Calculated properties

formula; space group; system; functional; remark; Ba 3d BE shift referenced to the barium-on-hafnium defect with charge -2 [eV]
monoclinic HfO2; P21/c; Ba-Al pair (Ba_Hf–Al_Hf), charge -3, atom: Ba with 8 O at 2.39 to 3.20 Å, part of the defect; PBEsol ΔSCF on r2SCAN geometries; such values missed their lab check, which had only other elements; 0.12